First-principles data

Q: What does DFT-LDA give for GeSi3 in Pmma?
A: The volume is 20.3 Å³/atom.

Task: estimate the GGA-PBEsol result for Ga2NP in R3m (+1.5% biaxial strain in the (0001) plane).
Answer: energy relative to the unstrained cell 4.890 meV/atom and mean in-plane stress, positive in tension 3.266 GPa